DFT results

Compound & Symmetry & Case & Theory & Remark & Quadrupole coupling constant e²qQ/h of ⁷⁵As [MHz] & Spin-up minus spin-down electron count in the atom's Voronoi cell [electrons] \\
\hline
zinc-blende GaAs & F-43m, cubic & H_i-Si_Ga associate, charge +1, spin 1/2, about C3v symmetry, nucleus: As with 4 Ga at 2.43 to 2.46 Å, 3.66 Å from the atom with the most spin, mean of 3 alike & PBEsol on HSE06 geometries & this charge is never the stable one & -5.88 & 0.024 \\